Pd5Pt [Cmmm] was studied in r2SCAN, where its ε_2^inter(3 eV) equals 9.5 and its ε_2^inter(5 eV) equals 4.6. Within r2SCAN, Y4GaN3 [P63/mmc] is found to have an ε_2^inter(0.5 eV) of 6.9, an ε_2^inter(0.75 eV) of 8.9, an ε_2^inter(1 eV) of 13, an ε_2^inter(1.25 eV) of 23, an ε_2^inter(1.5 eV) of 11 and an ε_2^inter(2 eV) of 6.1. Ag3TiSe4 [P-43m, No. 215] was studied in r2SCAN+rVV10, where its density of states at the Fermi energy equals 0.61 per eV per atom. Within r2SCAN+rVV10, SrPdAgSb2 [I-4m2, No. 119] is found to have an EFG V_zz (Sr) of -0.27 ×10²¹ V/m², a (V_xx − V_yy)/V_zz at the Sr site of 0.00, a magnitude of C_Q(Sr) of 2.00 MHz, a highest nuclear quadrupole resonance frequency of strontium of 0.333 MHz, an EFG V_zz (Pd) of -0.93 ×10²¹ V/m² and a (V_xx − V_yy)/V_zz at the Pd site of 0.00. ZnGa2Te3S [P1, No. 1] was studied in r2SCAN+rVV10, where its hole effective mass along [110] equals 0.24 m_0, its hole mass 15° off [011] equals 0.63 m_0 and its hole mass 21° off [1−10] equals 3.2 m_0. Within r2SCAN, CaLa5Zn6 [Cmmm, No. 65] is found to have a stiffness coefficient c11 of 83.4 GPa, a stiffness coefficient c12 of 21.7 GPa, a stiffness coefficient c13 of 35.5 GPa, a stiffness coefficient c22 of 82.7 GPa, a stiffness coefficient c23 of 36.0 GPa and a stiffness coefficient c33 of 68.2 GPa. LaPdCuSi2 [I-4m2] was studied in r2SCAN, where its ε_2^inter(0.5 eV) equals 22, its ε_2^inter(0.75 eV) equals 27, its ε_2^inter(1 eV) equals 20, its ε_2^inter(1.25 eV) equals 12, its ε_2^inter(1.5 eV) equals 14 and its ε_2^inter(2 eV) equals 11. ZrCrPt14 [P4/mmm, No. 123] was studied in r2SCAN, where its formation energy from the elements equals -0.36 eV atom⁻¹. VFeCu [Cmcm, No. 63] was studied in r2SCAN, where its ε_1 at 633 nm equals 1.3 and its imaginary relative permittivity (2nk) at 633 nm equals 20. Within r2SCAN+rVV10, Pb4SnTeS4 [R3m] is found to have a nearest-neighbour Sn–S distance of 2.91 Å, a nearest-neighbour Pb–S distance of 2.97 Å and a nearest-neighbour Sn–Te distance of 3.12 Å. Within r2SCAN shifted to the HSE06 gap, SrCaO2 [I41/amd, No. 141] is found to have a lowest photon energy with direct absorption coefficient α_dir ≥ 1 μm⁻¹ of 5.08 eV, a calculated offset of the absorption onset above the band gap of 0.06 eV, a lowest photon energy with direct absorption coefficient α_dir ≥ 10 μm⁻¹ of 5.53 eV, an absorption coefficient at 589 nm from direct transitions of 0.00 per μm and an ideal solar cell efficiency for a 0.5 μm thick absorber with direct absorption only of 0.0 %. Within r2SCAN, AlB2-type CrB2 is found to have a density of states at the Fermi energy of 0.37 per eV per atom.